DFT results

DFT (r2SCAN) run on rhombohedral Hf3MoC4 in R-3m, #166, Cl_i defect finished: ΔM_tot of the cell on adding one Cl atom = 0.00 Bohr magnetons
DFT (r2SCAN) run on Zr2AlC MAX phase in P63/mmc, #194, Cl_i defect finished: ΔM_tot of the cell on adding one Cl atom = 0.00 Bohr magnetons